PBE0-D3(BJ) on r²SCAN+rVV10 geometries predicts that the reaction Si-O + H2 → Si-H + H-O of one molecule with one Si-O bond in a-ZrSiO<sub>4</sub> (reaction at Si in 4-fold O coordination, cleaving a representative 1.65 Å bond to O that is linked to 1 Si and 2 Zr at 98° and 139° to the cleaved bond) (remark: a learned potential made the glass) has a theoretical electronic gap of the cell at k = 0 before the gas molecule enters of 6.26 eV and a theoretical Γ-point band gap of the supercell in the pre-reaction complex of 6.31 eV.

PBE0-D3(BJ) on r²SCAN+rVV10 geometries predicts that the reaction Si-C + H2S → Si-SH + H-C of one molecule with one Si-C bond in hydrogenated amorphous silicon carbide (a-SiC:H, 42 at.% H, Si<sub>40</sub>C<sub>44</sub>H<sub>60</sub> cell) (one representative site: d(Si–C) = 1.9 Å, attacked Si neighbors 4 C, leaving C neighbors 2 H + 2 Si, ∠Si–C–X = 106°, 108°, 109° from this bond) (remark: the glass is a bond-switching model; the highest of 2 saddles) has a theoretical E<sub>g</sub>(Γ) at the transition state of 3.12 eV.